DFT results

| Formula | Space group | Case | Functional | Remark | Result |
|---|---|---|---|---|---|
| ScAuO2 | R-3m, no. 166 | (0001) biaxial strain, ε = +1% | AM05 | - | calculated band gap 1.92 eV |
| V4In3 | P6/mmm, no. 191 | - | HSE03 | not the ground state; doubtful | density of states within about 0.2 eV of the Fermi level 0.790 states/eV per atom |
| BaPbTi2O6 | P4mm, no. 99 | - | DFT (LDA) | - | volume 12.0 Å³/atom |
| MoS3 | Imma | -2% biaxial strain in the (001) plane | DFT-r2SCAN | - | density of states within about 0.2 eV of the Fermi level 0.707 states/eV per atom; energy relative to the unstrained cell 8.693 meV/atom; mean in-plane stress, positive in tension -3.430 GPa |